* BaRhGe3 (space group I4mm, No. 107), (100) face, 9.0 Å thick layer: r2SCAN+D3(BJ)-ATM work function Φ 3.49 eV
* LuFeNO (space group P4/mmm), (110) surface, 9.2 Å film: vdW-DF work function Φ 2.92 eV
* PtPdNi2, (11-20) surface slab, roughly 8 Å in thickness, outermost Pd sites occupied by Zn: BEEF-vdW work function Φ 4.85 eV
* CaPd2Sn, (100) film, about 8 Å thick (on the ordered crystal's own axes), with Pb for the outermost Sn: HSE06 work function Φ 3.46 eV
* GeSbTe3, sheet: HLE17 (remark: doubtful: the run may have ended in a false, metastable or unconverged electronic or spin state) work function Φ 6.35 eV
* Au5Ag6Ga, (001) surface slab, ~12 Å thick ({110} of the parent tetragonal lattice), outermost Ag replaced by Li: r2SCAN work function Φ 3.80 eV
* BaPtGe3 (space group I4mm, No. 107), (100) face, 4.6 Å thick layer: HSE06 work function Φ 3.70 eV
* NiAuIn2 (space group P-3m1, No. 164), (10-10) face, 14.4 Å thick layer: HSE06 (remark: doubtful) work function Φ 3.89 eV
* SrNiGeN (space group P4/nmm), (100) surface, 3.8 Å film: HSE06 (remark: doubtful) work function Φ 2.64 eV
* Cu2MoCl6, neutral Cl monovacancy (V_Cl) in a sheet, 36-atom host supercell: r2SCAN (remark: doubtful) work function Φ 5.95 eV
* ordered LaCuGe0.5Sn0.5 (space group P-6m2, No. 187), (11-20) face, 6.6 Å thick layer: PBEsol work function Φ 3.73 eV
* HfPd2Ag (space group P4/mmm), (110) surface, 9.6 Å film: r2SCAN+SOC work function Φ 4.40 eV
* Zr4CuGa (space group P4/mcc, No. 124), (101) face, 4.1 Å thick layer: r2SCAN work function Φ 3.59 eV
* V2W (space group P-3m1, No. 164), (10-10) face, 14.7 Å thick layer: HSEsol work function Φ 3.96 eV
* Zr2CoGe (space group P21/m), (010) surface, 11.2 Å film: r2SCAN work function Φ 3.75 eV
* Ca2Ni2Ga3 (space group C2/m, No. 12), (100) face, 13.4 Å thick layer: GAM work function Φ 3.19 eV